[PBEsol] diamond-cubic germanium, P-H pair (P(Ge)–H(i)), C3v-symmetric defect of charge 0, computed at the measured unit-cell dimensions (remark: the structure may be metastable in r2SCAN): length of the H–Ge bond at the defect center in a supercell of 64 lattice sites with single-k-point sampling = 1.637 Å, mean P–Ge distance over 3 neighbors of the defect P atom in a 64-site cell with one k-point = 2.386 Å
[PBEsol at r²SCAN's lattice] alpha-Al2O3 (R-3c), Ge on Al's site next to interstitial H, charge 0, C3 symmetry: H–Ge bond length at the defect = 1.507 Å
[PBEsol at r²SCAN's lattice] zinc-blende SiGe, Ga-H pair (Ga(Si)–H(i)), ordered alloy host, Cs-symmetric defect with charge 0: length of the H–Ge bond at the defect center in a supercell of 64 lattice sites with single-k-point sampling = 1.609 Å